H-decorated O vacancy near the interface of amorphous Al2O3 on amorphous InGa3Zn2O8 (distance from interface 1 into the amorphous Al2O3: 2.0 Å) was studied in HSE06 (remark: one site in one model; the passivant doesn't stay bonded at the defect), where its net magnetic moment (spin only) in charge state +3 equals 0.00 μB, its minimum bond length at the H atom (H–O bond), charge state +3 equals 0.964 Å and its q_IAO(H), charge state +3 equals 0.40 e.
O-vacancy defect near the interface of an amorphous HfO2 film on amorphous InGaZn4O7 (a-InGaZn4O7 side, 4.0 Å from interface 1, local coordination 1 In + 3 Zn) was studied in HSE06 (remark: one site in one model), where its net magnetic moment (spin only) in charge state +2 equals 0.00 μB and its shortest distance between neighboring atoms across the vacancy, Zn-In, charge state +2 equals 3.39 Å.
W-site Nb in free-standing 2H-WS2 single layer was studied in HSE06 (remark: such sites, shapes and spins missed their lab check), where its net spin magnetic moment (q = +1) equals 0.0 μB, its shortest Nb–S bond length, charge state +1 equals 2.41 Å, its QB(Nb) at q = +1 equals 1.71 e, its net spin magnetic moment (q = 0) equals 1 μB, its shortest Nb–S bond length, charge state 0 equals 2.42 Å and its QB(Nb) at q = 0 equals 1.70 e.
A Si dangling bond (backed by three Si, a centre of the Pb family) near the interface of SiO2/Si(001) interface (model 2) (1.3 Å deep in Si, measured from interface 2) was studied in HSE06 (remark: one site in one model), where its net magnetic moment (spin only) in charge state 0 equals 1 μB, its length of the shortest bond formed by the Si atom, with Si, in the 0 charge state equals 2.275 Å, its q_IAO(Si), charge state 0 equals -0.11 e and its largest atomic Hirshfeld spin population, on Si, charge state 0 equals 0.57 μB.
an O vacancy with added NH near the interface of amorphous SiO2 on amorphous InGaZnO4 (model 2) (0.5 Å into the amorphous InGaZnO4 from interface 1) was studied in HSE06 (remark: one site in one model; the passivant doesn't stay bonded at the defect), where its net magnetic moment (spin only) in charge state +4 equals 2 μB and its largest atomic Hirshfeld spin population, on N, charge state +4 equals 1.53 μB.
Cl on N's site in free-standing monolayer ZrNCl (β) was studied in HSE06 (remark: the same atoms are lower as another defect; such sites, shapes and spins missed their lab check), where its net spin magnetic moment (q = +2) equals 0.0 μB, its net spin magnetic moment (q = +1) equals 1 μB and its net spin magnetic moment (q = 0) equals 0.0 μB.
a Ge vacancy near the interface of SiO2 on relaxed Si0.75Ge0.25(001) (7.9 Å into Si0.75Ge0.25 from interface 1, local environment 1 Ge + 3 Si) was studied in HSE06 (remark: one site in one model), where its net magnetic moment (spin only) in charge state -3 equals 1 μB, its shortest distance between neighboring atoms across the vacancy, Si-Ge, charge state -3 equals 3.05 Å and its largest atomic Hirshfeld spin population, on Si, charge state -3 equals 0.30 μB.
Within HSE06, an adatom of S on free-standing monolayer MoS2 (2H) under 2% biaxial compression (remark: such sites, shapes and spins missed their lab check) is found to have a net spin magnetic moment (q = 0) of 0.0 μB and a net spin magnetic moment (q = -1) of 1 μB.
missing O atom with 2 H atoms added, near the boundary of amorphous HfO2 on amorphous In2O3 (distance from interface 1 into the amorphous HfO2: 2.0 Å) was studied in HSE06 (remark: one site in one model; the passivant doesn't stay bonded at the defect), where its net magnetic moment (spin only) in charge state +4 equals 0.00 μB.
a single Ar atom on freestanding pristine 1L h-BN (transition-state structure for through-plane transport) was studied in r2SCAN+rVV10 (remark: bonds of the sheet break open), where its M_tot (spin) equals 0.00 μB.
interstitial H near the interface of Si0.75Ge0.25 on Si(001) with the Si0.75Ge0.25 coherently strained (1.3 Å deep in the Si from interface 1, bonds to 2 Si at charge +1 vs. 1 Si at charge -1) was studied in HSE06 (remark: one site in one model), where its net magnetic moment (spin only) in charge state -1 equals 0.00 μB, its minimum bond length at the H atom (H–Si bond), charge state -1 equals 1.708 Å and its q_IAO(H), charge state -1 equals -0.24 e.
W-site Ni in free-standing 2H-WSe2 single layer was studied in HSE06 (remark: such sites, shapes and spins missed their lab check), where its net spin magnetic moment (q = +1) equals 1 μB, its shortest Ni–Se bond length, charge state +1 equals 2.31 Å, its QB(Ni) at q = +1 equals 0.34 e, its shortest Ni–Se bond length, charge state 0 equals 2.31 Å, its QB(Ni) at q = 0 equals 0.35 e and its net spin magnetic moment (q = -1) equals 5 μB.